Simulation summary

Sr2LaIrO6 [#12] | DFT (r2SCAN) | net magnetic moment 0.00 μB per atom
BaAu4SnSb2 [#123] | hybrid DFT (HSE06) | computed band gap 0.00 eV
CaAu2In3 [#26] | DFT (r2SCAN) | nearest neighbours (Au–In) 2.71 Å | nearest neighbours (Ca–Au) 3.08 Å
SnClF3 [R-3] | r2SCAN+rVV10 | volume 18.9 Å³ per atom
Sc2CoIn8 [#123] | DFT (r2SCAN) | field gradient Vzz (Sc) 0.02 ×10²¹ V/m² | field gradient Vzz (Co) 1.17 ×10²¹ V/m² | field gradient's asymmetry (Co) 0.00 | quadrupole coupling size (Co) 11.9 MHz | highest NQR line (Co) 2.55 MHz
ordered AgIn0.5Al0.5 [#25] | DFT (r2SCAN) | permittivity at 633 nm (ε1) -21 | permittivity at 633 nm (ε2) 22
TlCuZn2Br6 [#15] | r2SCAN+rVV10 | computed least direct gap 2.64 eV | computed band gap with spin-orbit coupling 2.48 eV
HfTiMnRu [F-43m] | DFT (r2SCAN) | wavelength (dip in reflectance) 610 nm | reflectance (dip in reflectance) 50 %
BaPt2O6 [#162] | DFT (r2SCAN) (remark: metallic, and in good metals electrons carry most of the heat) | bulk over shear modulus 2.85 | longitudinal sound speed 4.34 km/s | transverse sound speed 2.12 km/s | mean sound speed 2.39 km/s | Debye temperature 286 K | minimum lattice thermal conductivity 0.77 W/(m K)
CaSc2Au2 [#127] | DFT (r2SCAN) | computed band gap with spin-orbit coupling 0.00 eV
Pd6Cu5In [#65] | DFT (r2SCAN) | volume 13.9 Å³ per atom
Y2Zn12Al5 [#166] | DFT (r2SCAN) | computed band gap 0.00 eV
La4PdZn [#124] | DFT (r2SCAN) | electrons per atom (filled shells, La 5d) 2.3 | band centre from the Fermi level (filled shells, La 5d) -1.21 eV | electrons per atom (filled shells, La 4f) 0.1 | band centre from the Fermi level (filled shells, La 4f) -1.12 eV | electrons per atom (filled shells, Pd 4d) 9.2 | band centre from the Fermi level (filled shells, Pd 4d) -3.37 eV
LiThBiS [#129] | hybrid DFT (HSE06) | computed least direct gap 0.57 eV | computed band gap with spin-orbit coupling 0.00 eV
Y4Si3 [#220] | DFT (r2SCAN) | interband ε2 (0.5 eV) 16 | interband ε2 (0.75 eV) 22 | interband ε2 (1 eV) 29 | interband ε2 (1.25 eV) 36 | interband ε2 (1.5 eV) 23 | interband ε2 (2 eV) 16
Hf6In2N [#164] | DFT (r2SCAN) | site moments (Hf) 0.07 μB
Be3WN4 [#31] | DFT (r2SCAN) | energy above hull 0.0 meV/atom | cohesive energy 5.79 eV/atom | density 6.23 g/cm³ | formation energy with spin-orbit coupling -0.970 eV/atom
CrSnTaO6 [#163] | r2SCAN+U | computed least direct gap 2.84 eV | computed band gap with spin-orbit coupling 2.73 eV
MgCd(AsO4)F [#15] | DFT (r2SCAN) | electron mass (along b) 0.34 m_e | electron mass (at 12° from a) 0.37 m_e | electron mass (at 12° from the normal to the ab plane) 0.40 m_e
GaV3O9 [C2/c] | DFT (r2SCAN) | electrons per atom (filled shells, O 2p) 4.7 | band centre from the valence band top (filled shells, O 2p) -2.16 eV
CaAgSeBr [#166] | r2SCAN+rVV10 | nearest neighbours (Ag–Se) 2.74 Å | nearest neighbours (Ca–Br) 2.90 Å
black orthorhombic caesium lead triiodide | r2SCAN shifted to the HSE06 gap + SOC | refractive index at 589 nm (along a) 2.90 | refractive index at 589 nm (along b) 2.99 | refractive index at 589 nm (along c) 2.83 [experimental value: CsPbI3 (phase not stated): refractive index 2.46 (at 435 nm)]
LaMg2Zn4 [I4/mmm] | DFT (r2SCAN) | interband ε2 (3 eV) 11 | interband ε2 (5 eV) 4.1
CsCrP2O7 [#14] | r2SCAN+U | electrons per atom (filled shells, O 2p) 5.1 | band centre from the valence band top (filled shells, O 2p) -3.46 eV